Simulation summary

hexagonal TaPbSe2 [#187], under +6.75% shear between [0001] and [1-100] by PBE -> average nearest-neighbor distance 2.731 angstrom, smallest first-neighbour distance of selenium 2.608 angstrom, maximum distance from Se to its first-shell neighbors 2.612 angstrom
monoclinic CrMn3O8 [#12], +1.6% [001] uniaxial strain, lateral dimensions fixed by PBE -> average nearest-neighbor distance 1.898 angstrom, smallest first-neighbour distance of chromium 1.906 angstrom, maximum distance from Cr to its first-shell neighbors 1.920 angstrom
KCoO2 [Cmme], +2% biaxial strain in the (110) plane, other dimensions held by PBEsol -> average nearest-neighbor distance 2.043 angstrom, smallest first-neighbour distance of cobalt 1.742 angstrom, maximum distance from Co to its first-shell neighbors 1.742 angstrom
high quartz (silicon dioxide), +2% (10-10) biaxial strain, out-of-plane dimension fixed by r2SCAN -> average nearest-neighbor distance 1.624 angstrom, smallest first-neighbour distance of silicon 1.623 angstrom, maximum distance from Si to its first-shell neighbors 1.627 angstrom
Co3RhAl4 [Im-3m], -2.25% biaxial strain in the (110) plane, other dimensions held by PBE -> average nearest-neighbor distance 2.452 angstrom, smallest first-neighbour distance of aluminum 2.452 angstrom, maximum distance from Al to its first-shell neighbors 2.490 angstrom
Cr5FeSe3Te3 [P3m1], -1.5% biaxial strain in the (0001) plane, other dimensions held by PBEsol -> average nearest-neighbor distance 2.582 angstrom, smallest first-neighbour distance of selenium 2.468 angstrom, maximum distance from Se to its first-shell neighbors 2.599 angstrom
orthorhombic SnSi5Ge6 [#25], -1.5% [100] uniaxial strain, lateral dimensions fixed by PBEsol -> average nearest-neighbor distance 2.402 angstrom, smallest first-neighbour distance of germanium 2.377 angstrom, maximum distance from Ge to its first-shell neighbors 2.602 angstrom
trigonal InGaPSb [#156], cell parameters taken from InGaAsSb by PBEsol -> average nearest-neighbor distance 2.525 angstrom, mean bond length between the P site and its 4 nearest neighbours 2.568 angstrom